Q: What does optB88-vdW//rev-vdW-DF2 give for AlI₂(ads) → AlI(ads) + I(ads) on Al-terminated NiAl(100) (remark: this method puts whole depositions too far uphill; an adsorbate has partly split)?
A: The ΔrE for separately adsorbed species is -0.54 eV.

Task: estimate the r2SCAN+rVV10//rev-vdW-DF2 result for the reaction CHCCHCHCHCCH* + O* → CHCCHCHCHCC* + OH* on Rh(100) (remark: not checked against measurements).
Answer: ΔrE for separately adsorbed species 0.16 eV